{"formula": "NiCr2GeO6", "sg": "R3", "xc": "r2SCAN+U", "electron mass (in the ab plane) [m_e]": 2.1, "electron mass (along c) [m_e]": 3.2}
{"formula": "Bi2Hf3Pt4Sb2", "sg": "I-42m", "xc": "DFT-r2SCAN", "electron mass (in the ab plane) [m_e]": 0.18, "electron mass (along c) [m_e]": 1.4}
{"formula": "wurtzite AlSb", "sg": "P63mc", "xc": "r2SCAN+rVV10", "electron mass (in the ab plane) [m_e]": 0.27, "electron mass (along c) [m_e]": 0.37, "experiment": "AlSb (F-43m): electron mass = 0.39 m_e (300 K), electron mass = 0.3 m_e (approximate)"}
{"formula": "Ba3P2", "sg": "P-3m1", "xc": "r2SCAN+rVV10", "electron mass (in the ab plane) [m_e]": 0.41, "electron mass (along c) [m_e]": 0.43}
{"formula": "Cu3O2(BO3)", "sg": "P21/c", "xc": "DFT-r2SCAN", "electron mass (along b) [m_e]": 4.1, "electron mass (at 13° from the normal to the ab plane) [m_e]": 8.5, "electron mass (at 13° from a) [m_e]": 15}
{"formula": "Na2O6Si2Zn", "sg": "Fdd2", "xc": "DFT-r2SCAN", "electron mass (along c) [m_e]": 0.47, "electron mass (along b) [m_e]": 0.49, "electron mass (along a) [m_e]": 0.49}
{"formula": "CLiPaSe", "sg": "R-3m", "xc": "DFT-r2SCAN", "electron mass (in the ab plane) [m_e]": 1.6, "electron mass (along c) [m_e]": 0.93}
{"formula": "Ba2Cs3NpO6", "sg": "C2/m", "xc": "DFT-r2SCAN", "electron mass (at 9° from the normal to the bc plane) [m_e]": 2.6, "electron mass (at 9° from c) [m_e]": 2.9, "electron mass (along b) [m_e]": 8.3}
{"formula": "BiCs2Mg2Sb", "sg": "P4mm", "xc": "r2SCAN+rVV10", "electron mass (in the ab plane) [m_e]": 0.24, "electron mass (along c) [m_e]": 1.1}
{"formula": "AlCdSbSe", "sg": "R3m", "xc": "r2SCAN+rVV10", "electron mass (in the ab plane) [m_e]": 0.16, "electron mass (along c) [m_e]": 0.11}
{"formula": "Cs2Mg2SnTe4", "sg": "C2/m", "xc": "r2SCAN+rVV10", "electron mass (at 4° from a) [m_e]": 0.19, "electron mass (along b) [m_e]": 1.4, "electron mass (at 4° from the normal to the ab plane) [m_e]": 9.8}
{"formula": "F2Mg3O4Si norbergite", "xc": "DFT-r2SCAN", "electron mass (along c) [m_e]": 0.45, "electron mass (along b) [m_e]": 0.46, "electron mass (along a) [m_e]": 0.47}